r2SCAN gives rhombohedral Zn₁₇HfY (#160) a D(E_F) with spin-orbit interaction of 0.18 per eV per atom and a binding energy per atom relative to free atoms (SOC included) of 2.05 eV atom⁻¹.
r2SCAN gives hexagonal Ir₅Mo (#189) a D(E_F) with spin-orbit interaction of 0.68 per eV per atom.
r2SCAN gives La2MnNi3Sb4 (P-4m2) a D(E_F) with spin-orbit interaction of 0.35 per eV per atom.
r2SCAN predicts that monoclinic Sn₄AuSeS₂ (#10) has a D(E_F) with spin-orbit interaction of 0.27 per eV per atom.
r2SCAN gives Mn3FeIr12 (P4/mmm) a D(E_F) with spin-orbit interaction of 0.84 per eV per atom and a binding energy per atom relative to free atoms (SOC included) of 5.89 eV atom⁻¹.
r2SCAN gives orthorhombic PtIrLa (#74) a D(E_F) with spin-orbit interaction of 0.58 per eV per atom and a binding energy per atom relative to free atoms (SOC included) of 6.08 eV atom⁻¹.
r2SCAN gives tetragonal Pt₃NiCa₂Sb₄ (#115) a D(E_F) with spin-orbit interaction of 0.49 per eV per atom.
r2SCAN gives rhombohedral AlIr₄Mg₃Y₁₆ (#160) a D(E_F) with spin-orbit interaction of 0.85 per eV per atom and a binding energy per atom relative to free atoms (SOC included) of 4.62 eV atom⁻¹.
r2SCAN predicts that trigonal Pd₁₂Sr₂Sb₇ (#147) has a D(E_F) with spin-orbit interaction of 0.48 per eV per atom.
r2SCAN+rVV10 gives Y3Te4 (Pbam) a D(E_F) with spin-orbit interaction of 0.26 per eV per atom.
r2SCAN gives tetragonal Ir₂ZrHfCa (#119) a D(E_F) with spin-orbit interaction of 0.63 per eV per atom and a binding energy per atom relative to free atoms (SOC included) of 6.10 eV atom⁻¹.
r2SCAN gives monoclinic Cr₂Sb₃ (#12) a D(E_F) with spin-orbit interaction of 0.35 per eV per atom.